[r2SCAN+rVV10] tetragonal BeSiSb2 [I-42d, #122], (0 0 1) face, a half layer of Sb termination above BeSi: surface energy σ = 1.10 J m-2
[DFT-r2SCAN] 2H-silver indium oxide, (11-20) face, AgInO2 termination above AgInO2: surface energy σ = 1.03 J m-2
[DFT-r2SCAN] orthorhombic Ba2IrO5 [Pnma, #62], (1 0 1) face, 2 O termination above Ba: surface energy σ = 0.59 J m-2
[r2SCAN+rVV10] tetragonal ZnSnBi2 [I-42d, #122], (1 1 0) face, Bi termination above ZnSn: surface energy σ = 0.52 J m-2
[DFT-r2SCAN] orthorhombic KCuUS3 [Cmcm, #63], (0 1 0) face, K termination above 2 S: surface energy σ = 0.44 J m-2
[DFT-r2SCAN] Rh3Se8 [R-3], (02-21) surface, ending in 3 Se over Se: surface energy σ = 0.73 J m-2
[DFT-r2SCAN] triclinic Ni8GeSi7 [P-1, #2], (0 1 -1) face, Ni termination above Si, Si and Ni: surface energy σ = 1.84 J m-2
[DFT-r2SCAN] tetragonal SrPt2Sb2 [P4/nmm, #129], (1 0 1) face, a half layer of Sr termination above a half layer of Sr and PtSb: surface energy σ = 0.69 J m-2
[DFT-r2SCAN] Pt3V2S8 [Pbam], (110) surface, ending in Pt over S, S and V: surface energy σ = 0.27 J m-2
[DFT-r2SCAN] hexagonal CePt2B [P6222, #180], (0001) face, a half layer of B termination above CePt2: surface energy σ = 1.45 J m-2
[DFT-r2SCAN] trigonal Ba6PdCu [P-31c, #163], (0001) face, a half layer of Cu termination above 3 Ba: surface energy σ = 0.40 J m-2
[r2SCAN+rVV10] rock-salt stannous telluride [Fm-3m, #225], (1 1 1) face, a half layer of Te termination above Sn: surface energy σ = 0.48 J m-2
[r2SCAN+rVV10] vacancy-ordered double perovskite cesium hexabromotellurate(IV), (1 1 0) face, a half layer of Br termination above Cs2TeBr2: surface energy σ = 0.19 J m-2
[r2SCAN+rVV10] triclinic C4H6CdClN3O3S [P-1, #2], (1 0 -2) face, H (out of O2H) termination above 2 O (out of O2H) and C: surface energy σ = 0.32 J m-2
[r2SCAN+rVV10] tetragonal PrSbTe [P4/nmm, #129], (1 0 0) face, PrSbTe termination above PrSbTe: surface energy σ = 0.95 J m-2
[DFT-r2SCAN] cubic Y6In2N [Fm-3m, #225], (1 1 0) face, a half layer of Y termination above a half layer of Y and Y2In2N: surface energy σ = 1.18 J m-2
[DFT-r2SCAN] triclinic Ag2Pd(SO4)2 [P-1, #2], (0 0 1) face, O termination above AgO: surface energy σ = 0.17 J m-2
[DFT-r2SCAN] tetragonal Pt5SnSi [P4/mmm, #123], (0 0 1) face, a half layer of PtSn termination above 2 Pt: surface energy σ = 1.73 J m-2
[DFT-r2SCAN] hexagonal chromium(III) nitride (CrN) [P63/mmc, #194], (10-10) face, N termination above 2 Cr: surface energy σ = 2.11 J m-2
[DFT-r2SCAN] hexagonal Zr4C2TeSe [P-6m2, #187], (0001) face, a half layer of Te termination above Zr: surface energy σ = 0.99 J m-2
[DFT-r2SCAN] Ca2Bi2O2S3 [C2/m], (10-1) surface, ending in Ca over O: surface energy σ = 0.45 J m-2
[DFT-r2SCAN] rhombohedral TaCo3 [R-3m, #166], (10-11) face, a half layer of Co termination above 2 Co and Co: surface energy σ = 2.71 J m-2
[DFT-r2SCAN] orthorhombic Pr3Tl5 [Cmcm, #63], (1 1 0) face, Tl termination above Pr: surface energy σ = 0.81 J m-2
[DFT-r2SCAN] Nb2Pt3 [Immm], (011) surface, ending in half a plane of Pt over Pt and Nb: surface energy σ = 2.68 J m-2
[r2SCAN+rVV10] Cs2NaYCl6 [Fm-3m], (110) surface, ending in half a plane of Cl over Cs2NaYCl2: surface energy σ = 0.31 J m-2
[r2SCAN+rVV10] triclinic C3H12NNaO8P2 [P-1, #2], (0 1 0) face, O termination above H: surface energy σ = 0.41 J m-2
[r2SCAN+U] monoclinic RbMnF4·H2O [C2/c, #15], (1 0 -1) face, H termination above HO: surface energy σ = 0.23 J m-2
[r2SCAN+rVV10] monoclinic zirconium trisulphide (ZrS3) [P21/m, #11], (1 0 2) face, S termination above S, Zr, S, S, S and S: surface energy σ = 0.40 J m-2
[DFT-r2SCAN] orthorhombic LaZn4 [Cmcm, #63], (1 0 1) face, Zn termination above LaZn2: surface energy σ = 1.19 J m-2
[DFT-r2SCAN] β-barium fluorozirconate, (2 0 1) face, 4 F termination above 2 F: surface energy σ = 0.36 J m-2
[r2SCAN+rVV10] monoclinic Bi4SeS5 [C2/m, #12], (1 1 -2) face, Bi2S2 termination above SeS: surface energy σ = 0.34 J m-2
[r2SCAN+U] rhombohedral NiPtO3 [R-3, #148], (0001) face, Ni termination above 3 O: surface energy σ = 0.89 J m-2